Computed values

CsBiSb (C2/m) | r2SCAN+rVV10 | Sb EFG V$_{zz}$: -48.96 10²¹ V/m² | Sb quadrupolar asymmetry parameter η$_Q$: 0.16 | highest zero-field quadrupole resonance frequency of antimony-121: 191.8 MHz
CsSbO$_2$ (C2/c) | r2SCAN+rVV10 | Sb EFG V$_{zz}$: -37.66 10²¹ V/m² | Sb quadrupolar asymmetry parameter η$_Q$: 0.55 | highest zero-field quadrupole resonance frequency of antimony-121: 140.89 MHz
chalcopyrite-type zinc tin antimonide | r2SCAN+rVV10 | Sb EFG V$_{zz}$: -26.06 10²¹ V/m² | Sb quadrupolar asymmetry parameter η$_Q$: 0.60 | highest zero-field quadrupole resonance frequency of antimony-121: 96.68 MHz
Na$_4$SnSb$_3$ (Pmm2), element: Sb | r2SCAN+rVV10 | Sb EFG V$_{zz}$: -43.69 10²¹ V/m² | Sb quadrupolar asymmetry parameter η$_Q$: 0.16 | antimony-121 quadrupolar coupling constant C$_Q$: 573.7 MHz | highest zero-field quadrupole resonance frequency of antimony-121: 171.2 MHz
Cs$_2$SbP (P2$_1$2$_1$2$_1$) | r2SCAN+rVV10 | Sb EFG V$_{zz}$: -44.22 10²¹ V/m² | Sb quadrupolar asymmetry parameter η$_Q$: 0.47 | highest zero-field quadrupole resonance frequency of antimony-121: 167.5 MHz
SrSbH (P21/m) | r2SCAN+rVV10 | Sb EFG V$_{zz}$: -45.92 10²¹ V/m² | Sb quadrupolar asymmetry parameter η$_Q$: 0.13 | highest zero-field quadrupole resonance frequency of antimony-121: 180.2 MHz